Simulation summary

crystal & symmetry & system & method & remark & surface energy σ [J/m2] \\
\hline
BaCa & P4/nmm & (001) surface, 9.0 Å film & DFT (LDA) & doubtful: it includes the strain energy of another functional's geometry & 0.67 \\